First-principles data

* Ir(111) (clean surface), surface Ir atom (bonded to 9 Ir, and to Zn of the adsorbate; level with the adsorbate-free surface's top heavy atom; one of 3 alike) beside reacted ZnEt2 (split into C2H5Zn (on Ir) and C2H5 (on Ir)), coverage 0.98 per nm²: r2SCAN ΔSCF on r2SCAN+rVV10 geometries (remark: its lab check passed, but had no case like this; other products may be lower) core-level Ir 4f7/2 binding energy (from the Fermi level, calibrated to one measured line) 60.32 eV, core-level Ir 4f7/2 binding-energy shift (relative to the substrate's own line) -0.48 eV, initial-state part of the Ir 4f7/2 shift (relative to the substrate's own line) -0.53 eV, final-state (screening) part of the Ir 4f7/2 shift (relative to the substrate's own line) 0.05 eV